compound  symmetry  case  functional  remark  result
quartz (SiO$_2$)  P3$_2$21  defect pair of a F-for-O substitution and a P-for-Si substitution, charge -1, spin 1/2, about C1 symmetry, nucleus: P with 3 O at 1.62 to 1.74 Å and 1 Si at 2.47 Å, part of the defect and with the most spin  PBEsol on HSE06 geometries  this charge is never the stable one  atomic spin population (Voronoi partitioning) 0.387 electrons
disordered RuO$_2$ layer on Ru(0001), with 3.8 OH per nm² (a model of ruthenium's native oxide)  -  reaction O-[C3H9Si]* + MoCl5 → O-MoCl4* + [C3H9Si]Cl at a full inhibitor layer of (dimethylamino)trimethylsilane (bound by SiMe3(NMe2) + H* → SiC3H9* + C2H7N; 2.5 per nm²), 1.57 nm² cell, gas at 10 Pa  transition-state theory on optB88-vdW//r2SCAN+rVV10  not checked against measurements; from a constrained structure, not a true saddle; its electronic state is in doubt; one patch of a glass that a learned potential made; other bonds change too; with estimated vibrations  Arrhenius activation energy for reaction from the adsorbed state (400 °C) 2.07 eV; log10 of the rate constant from the adsorbed state in s⁻¹ at 400 °C -4.5; log10 of the reverse rate constant in s⁻¹ at 400 °C -9.0; log10 of the probability of reaction per gas-surface collision at 400 °C -16.3
F-covered amorphous Al$_2$O$_3$ (7.2 F atoms/nm²)  -  reaction Al* + 3 F* + 2 HBr(g) → Al vacancy + AlFBr2(g) + 2 HF(g) at a top Al atom (originally bonded to 2 O and 2 F), 1.11 nm² cell  RPBE//r2SCAN+rVV10  r2SCAN+rVV10 missed its lab check on which materials etch; one patch of a glass that a learned potential made; the surface is metastable, as it has a lower form  overall reaction energy per atom removed 2.14 eV
INT2 for Si–Ge bond cleavage in SiH(GeH$_3$)(OH)-GeH$_3$ (SiGe cluster model) by aqueous OH⁻  -  3 further explicit waters, etchant at 1 mol/L, associative path; at this point: with the bond broken and a new group on the center  B3LYP-D4/C-PCM  -  Si–Ge(leaving group) distance 4.141 Å
Si  -  defect pair of an Al substitutional and the Co interstitial, charge 0, spin 1, about C3v symmetry, nucleus: Si with 4 Si at 2.35 to 2.36 Å, 4.53 Å from the atom with the most spin, mean of 3 alike  HSE06 hybrid DFT  -  atomic spin population (Voronoi partitioning) 0.005 electrons; spin-up minus spin-down s occupation in the atom's PAW sphere 0.001 electrons; p contribution to the site's PAW-sphere spin magnetisation 0.002 electrons
a free-standing (100) film of 4 cation layers cut from polar orthorhombic (Pca21) Hf0.5Zr0.5O2  -  polar axis c, Hf and Zr in alternate planes, with 2 H2O taken up on each face per 26 Å² cell  LDA on r2SCAN+rVV10 geometries  not checked against measurements  ΔE vs. bulk m-phase (P21/c) and free H$_2$O at 0 K -125.8 meV per cation; E(parent bulk) − E(monoclinic P21/c bulk) 43.3 meV per cation
perovskite modification of NdGaO$_3$  -  stress-free, space group Pnma, pseudocubic axes a ≤ b ≤ c  PBEsol on r2SCAN+rVV10 geometries  not checked against measurements  average neodymium Born charge along a 3.89 e; mean Nd BEC along b 4.17 e; mean Born effective charge Z*$_{cc}$ of Nd 4.17 e; average gallium Born charge along a 3.35 e; mean Ga BEC along b 3.32 e; mean Born effective charge Z*$_{cc}$ of Ga 3.32 e
pseudomorphic Rh on Hf(0001)  -  1 monolayer  r2SCAN+rVV10  the slab's magnetism may be an artefact  work function (WF) 4.24 eV; minimum first-layer–substrate Hf distance 2.54 Å; layer-resolved Hirshfeld spin moment per atom of the top layer, absolute value 0.00 μB; top-layer d-band center, ε$_d$ − E$_F$ -1.53 eV
unsupported 16-cation-layer HfO$_2$ (100) slab cleaved from the tetragonal P42/nmc phase  -  indexed on a 3.6 × 3.6 × 5.2 Å cell, bare  one-shot HSE06 on r2SCAN+rVV10 orbitals and geometries  not checked against measurements; the k-mesh can miss a band edge  electron affinity (EA) based on the bulk conduction band edge, averaged over the top and bottom surfaces 0.56 eV
zinc-blende InAs  F-43m  Fe on In's site  HSE06 hybrid DFT  -  d$_{min}$(Fe–As), q = 0 2.46 Å; magnitude of the Fe displacement from its lattice site for defect charge 0 0.04 Å; d$_{min}$(Fe–As), q = -1 2.49 Å; magnitude of the Fe displacement from its lattice site for defect charge -1 0.06 Å
hexagonal MoTe$_2$ (2H, P63/mmc) with 12.5% Ta occupancy of the Mo site (1.6×10²¹ Ta atoms/cm³)  -  bulk layered crystal, periodic array of neutral dopants, at the undoped r2SCAN+rVV10 lattice, no spin-orbit coupling  TASK on r2SCAN+rVV10 geometries  the same calculation in HSE06 missed its lab check  rigid-band c-axis hole optical mass of the dopant-free host at the same carrier concentration 2.56 m0; m$_{opt}$,⊥c of the pristine host under rigid-band hole doping to the same carrier concentration 1.01 m0
non-crystalline In–Ga–Zn oxide with [In]:[Ga]:[Zn] = 2:2:1  -  Ga atom (with a share of the trapped electrons; neighbours O at 1.87, 1.89 and 1.90 Å; nearest metal In at 2.57 Å; 3.64 Å from the defect) at interstitial H (charge -1; as a hydroxyl; nearest metals Ga at 2.3 Å, In at 2.7 Å, Ga at 2.9 Å, In at 2.9 Å and Ga at 2.9 Å)  r2SCAN meta-GGA  a learned potential made the glass; metals trap two of the electrons, and in HSE06 such forms are almost never as stable as charge +1  change in s-orbital occupation in the atomic sphere relative to the same atom in the defect-free structure 0.12
cerium-doped o-HfO$_2$ (Pbcn), dopant content 6.25% of cation sites  -  clamped to the polar phase's (001) plane at -2% biaxial strain, in its own lowest orientation, one quasi-random Hf30Ce2O64 cell  r2SCAN+rVV10  not checked against measurements  theoretical bandgap energy (counting any defect levels) 2.54 eV
bare Rh(111)  -  N atom (bonded to H, C and N, and to Rh of the surface) of intact adsorbed benzotriazole, coverage 1.01 per nm²  r2SCAN ΔSCF on r2SCAN+rVV10 geometries  not checked against measurements  core-level N 1s binding-energy shift (relative to N bonded to H, C and N in gaseous benzotriazole, after adding the adsorbate-free surface's work function) -1.54 eV; initial-state part of the N 1s shift (relative to N bonded to H, C and N in gaseous benzotriazole, after adding the adsorbate-free surface's work function) 1.47 eV; final-state (screening) part of the N 1s shift (relative to N bonded to H, C and N in gaseous benzotriazole, after adding the adsorbate-free surface's work function) -3.01 eV
gas-phase ion-pair formation e⁻ + Zn(NEt2)2 → Zn(NEt2)⁻ + NEt2⁺ (rearranged) + e⁻  -  -  PBE0-D3(BJ)//ωB97X-D3(BJ)  not checked against measurements  thermochemical onset at 0 K 6.90 eV
polar orthorhombic (Pca21) ZrO2 with Ba on 3.12% of the cation sites and compensating vacancies on 1.56% of the O sites  -  (111) film at +1% biaxial strain, one quasi-random Zr31BaO63 cell, uniform polarization reversal through the tetragonal structure  HSE06 on r2SCAN+rVV10 geometries  not checked against measurements; the reversed state isn't stable  barrier toward the tetragonal phase 29.6 meV per formula unit
Nb substituting for Ga at the 180° domain wall on (10$\bar{1}$0) in wurtzite GaN  -  the zigzag inversion boundary IDB*, charge +2, one defect per 99 Å² of wall  r2SCAN+rVV10  -  shortest bond length of Nb at its most favourable position at the domain wall 1.93 Å; Q$_B$(Nb), lowest-energy site at the wall 2.40 e; shortest bond length of Nb in the energetically favoured domain 1.95 Å; AIM charge of Nb (Bader partitioning) in the domain of lowest energy 2.39 e
Mo$_{65}$O$_{35}$ in the amorphous state  -  melt-quenched  DFT (PBEsol)  a learned potential made the glass  density (ρ) 8.59 g cm⁻³
interstitial O in loosely packed, low-density amorphous InGaZnO$_4$ (5.24 g/cm³)  -  at a site where it rests at charge 0 as a peroxide ion, with O bonded to Ga at 1.93 Å, Zn at 2.25 Å, In at 2.48 Å, and O bonded to Zn at 2.11 Å, In at 2.15 Å, Zn at 2.38 Å  HSE06 hybrid DFT  a learned potential made the glass; not checked against measurements, and a related check on crystals missed; a single hole may be bound too weakly; one site in one model; a lower form of another sort isn't counted  effective electron–electron correlation energy U -0.67 eV
CH$_3$O* on Ni/Si-terminated NiSi(111)  -  1.16 nm² cell  optB88-vdW//rev-vdW-DF2  not checked against measurements  integral formation energy per adsorbate at 0.9 nm⁻² coverage, vs. CH$_4$(g), H$_2$O(g) and H$_2$(g) -0.48 eV; integral formation energy per adsorbate at 2.6 nm⁻² coverage, vs. CH$_4$(g), H$_2$O(g) and H$_2$(g) -0.48 eV; integral formation energy per adsorbate at 4.3 nm⁻² coverage, vs. CH$_4$(g), H$_2$O(g) and H$_2$(g) -0.32 eV; integral formation energy per adsorbate at 5.2 nm⁻² coverage, vs. CH$_4$(g), H$_2$O(g) and H$_2$(g) -0.30 eV; integral formation energy per adsorbate at 7.8 nm⁻² coverage, vs. CH$_4$(g), H$_2$O(g) and H$_2$(g) -0.08 eV
tetragonal (P42/nmc) ZrO$_2$ co-doped with La on 6.25% and Si on 3.12% of the cation sites, with compensating vacancies on 1.56% of the O sites  -  stress-free, one quasi-random Zr29La2SiO63 cell  r2SCAN+rVV10  -  mean q$_B$(La) 2.16 e; mean q$_B$(Zr) 2.69 e; mean q$_B$(Si) 3.31 e; mean q$_B$(O) -1.36 e
Cu single atom on suspended monolayer h-BN with a single V_B defect  -  -  HSE06+rVV10 on r2SCAN+rVV10 geometries  not checked against measurements; assumes that the spin changes freely; leaving the opening costs more  E$_b$ for penetration through the sheet, from the landing site 0.72 eV
step TaH$_2$* + H* → TaH* + H$_2$* on TaSi$_2$(10$\bar{1}$2) with Si termination  -  -  harmonic transition-state theory on rev-vdW-DF2  this method missed its lab check on barriers; the surface itself rearranges  log₁₀(k$_1$/s⁻¹), forward step, per site with θ = 1 for each adsorbed reactant, T = 200 °C 2.2; log₁₀(k$_1$/s⁻¹), forward step, per site with θ = 1 for each adsorbed reactant, T = 300 °C 4.3; log₁₀(k$_1$/s⁻¹), forward step, per site with θ = 1 for each adsorbed reactant, T = 400 °C 5.8; log10(k$_{rev}$/s⁻¹) at 300 °C, per site at unit coverages 8.1
bare W(110)  -  reaction HfI4 → HfI3* + I*, 1.13 nm² cell, gas at 10 Pa  transition-state theory on optB88-vdW//r2SCAN+rVV10  r2SCAN+rVV10 missed its lab check on sticking probabilities; other bonds change too; the product can fall back, so it assumes a further step that takes 1 s  log10 of the net rate per site in s⁻¹ at 150 °C, ignoring competing reactions 0.4; log10 of the net rate per site in s⁻¹ at 250 °C, ignoring competing reactions 0.3; log10 of the net rate per site in s⁻¹ at 350 °C, ignoring competing reactions 0.3; log10 of the net rate per site in s⁻¹ at 450 °C, ignoring competing reactions 0.3
gas-phase dissociative ionization e⁻ + Mo(PhEt)2 → Mo(PhEt)⁺ + PhEt + 2 e⁻  -  PhEt: ethylbenzene  ωB97M-V//ωB97X-D3(BJ)  not checked against measurements  thermochemical onset at 0 K 9.29 eV
perovskite SrTiO$_3$ with 3 Sr replaced by La and 3 Ti by Al in a supercell of 8 formula units  -  one quasi-random cell, stress-free, space group P1, pseudocubic axes a ≤ b ≤ c  DFT (PBEsol)  the same calculation in PBEsol on the r2SCAN+rVV10 structure missed its lab check  ε$_∞$ along a 5.51; ε$_∞$ along b 5.59; optical dielectric constant along the c axis 5.49
CH$_3$CCH adsorbate on the mixed molybdenum/nitrogen termination of beta-Mo$_2$N(001)  -  -  rev-vdW-DF2  this method missed its lab check  adsorption energy (negative values indicate binding) -2.80 eV; energy of formation from CH$_4$(g) and H$_2$(g) 2.03 eV
reaction TiBr4(g) + 7/3 Al(CH3)2Cl(g) + 7/2 H2(g) → TiAl(s) + 4/3 AlBr3(g) + 14/3 CH4(g) + 7/3 HCl(g)  -  -  rev-vdW-DF2  this method missed its lab check, putting depositions too far uphill  ΔE$_{rxn}$ (electronic) -0.27 eV; Gibbs free energy of reaction at 200 °C and 1 bar partial pressure of each gas -0.31 eV; Gibbs free energy of reaction at 300 °C and 1 bar partial pressure of each gas -0.40 eV; Gibbs free energy of reaction at 400 °C and 1 bar partial pressure of each gas -0.46 eV
MgO  Fm-3m  interstitial B, charge +3, no free-carrier scattering, 1e20 defects/cm³  PBEsol (partly with r2SCAN force constants) + T-matrix and Boltzmann transport  the same calculation in r2SCAN missed its lab check on dopants that give free carriers; the defect's scattering is probably a little low  lattice thermal conductivity reduction at room temperature 35 %; increase in thermal resistivity at room temperature 10 m K/kW
Si2ON2  Cmc21  interstitial Cr, in the growth that favours it most, with chemical potentials relative to the elements of 0 eV for Cr  r2SCAN with HSE06 band edges  a lower state may be missing; an unsure finite-size correction; not checked against measurements  formation energy in the +3 charge state with the Fermi level at the valence band maximum -2.79 eV; formation energy in the +2 charge state with the Fermi level at the valence band maximum -2.84 eV; formation energy in the -3 charge state with the Fermi level at the valence band maximum 21.57 eV; formation energy in the -4 charge state with the Fermi level at the valence band maximum 28.70 eV
non-crystalline In–Ga–Zn oxide with [In]:[Ga]:[Zn] = 5:1:6  -  O atom (bonded to 1 In, 1 Ga and 1 Zn; 2.95 Å from the defect) at an O vacancy (charge 0; the missing O was bonded to 2 In and 2 Zn; nearest metals In at 1.4 Å, Zn at 2.2 Å, Zn at 2.6 Å, Zn at 2.6 Å and In at 2.7 Å)  HSE06 on r2SCAN geometries  such values missed their lab check; a learned potential made the glass  electric quadrupole coupling constant C_Q of the O-17 nucleus 5.15 MHz
RP-phase Sr$_5$Ti$_4$O$_{13}$  -  (001) film at +1% biaxial strain, space group Cmc21, the ideal Ruddlesden-Popper cell's axes a ≤ b, single domain at 0 K and fixed strain  DFT-LDA  the same calculation in r2SCAN+rVV10 missed its lab check; functionals disagree on how polar it is; the cell is polar, so this may be a frozen ferroelectric's response; its symmetry isn't settled  out-of-plane ε$_r$ between E = −1 and +1 MV/cm 40.0; out-of-plane induced polarization at 1 MV/cm 3.46 μC cm⁻²; out-of-plane energy storage density at 1 MV/cm 1.72 J/cm³